{"formula": "initially bare Si(100), with buckled dimers (p(2×2)), after adsorbing 6.8 N per nm²", "case": "1.18 nm² cell", "xc": "r2SCAN+rVV10", "remark": "a rebuilt layer, which a real surface needn't reach; this method missed its lab check on level shifts", "vacuum level offset between the modified and unmodified surfaces (modified minus unmodified), referenced to the bulk-like region of the slab [eV]": 0.19}
{"formula": "Ge(111) bearing one H per top Ge atom, following adsorption of 6.4 H per nm²", "case": "1.25 nm² cell", "xc": "RPBE//r2SCAN+rVV10", "remark": "a rebuilt layer, which a real surface needn't reach; r2SCAN+rVV10 missed its lab check on level shifts", "vacuum level offset between the modified and unmodified surfaces (modified minus unmodified), referenced to the bulk-like region of the slab [eV]": 0.01}
{"formula": "initially bare 4H-SiC(11-20), after adsorbing 14.9 HCl per nm²", "case": "1.07 nm² cell", "xc": "RPBE//r2SCAN+rVV10", "remark": "a rebuilt layer, which a real surface needn't reach; r2SCAN+rVV10 missed its lab check on level shifts", "vacuum level offset between the modified and unmodified surfaces (modified minus unmodified), referenced to the bulk-like region of the slab [eV]": 0.89}
{"formula": "initially bare α-Al2O3(0001), after replacing 2.9 O per nm² by S", "case": "1.37 nm² cell", "xc": "rev-vdW-DF2//r2SCAN+rVV10", "remark": "a rebuilt layer, which a real surface needn't reach", "vacuum level offset between the modified and unmodified surfaces (modified minus unmodified), referenced to the bulk-like region of the slab [eV]": 2.19}